When a Cd dopant on a Co site (Cd_Co) in CaF2-type cobalt disilicide is calculated with DFT (PBEsol) (remark: not checked against measurements), the relaxation volume is 15.5 Å³, the slope of the formation energy with tensile biaxial strain in the (001) plane is -147 meV/% and the slope of the formation energy with tensile strain under uniaxial stress along [100] is -46 meV/%. We ran r²SCAN+rVV10//rev-vdW-DF2 on the reaction Ru(acac)2(CO)2* + O* → Ru(acac)2(CO)* + CO2* on Ru(10-15) (acac: acetylacetonate) (remark: this method puts whole depositions too far uphill) and found that its reaction energy (each species adsorbed separately) is -1.54 eV.